First-principles data

Task: estimate the r2SCAN result for VTa (No. 194).
Answer: minimum V–V interatomic distance 2.46 Å and distance between the nearest tantalum and vanadium atoms 2.58 Å

Q: What does r2SCAN give for MnSc3C3 (No. 63)?
A: The distance between the nearest manganese and carbon atoms is 1.80 Å and the distance between the nearest scandium and carbon atoms is 2.22 Å.

Task: estimate the r2SCAN result for In2Pd9Sc (No. 123).
Answer: Re(ε) at 633 nm 4.6 and imaginary permittivity ε″ at 633 nm 28

Q: What does r2SCAN+U give for FeNiCsF6 (No. 74)?
A: The distance between the nearest iron and fluorine atoms is 1.92 Å, the distance between the nearest nickel and fluorine atoms is 1.97 Å and the distance between the nearest cesium and fluorine atoms is 3.04 Å.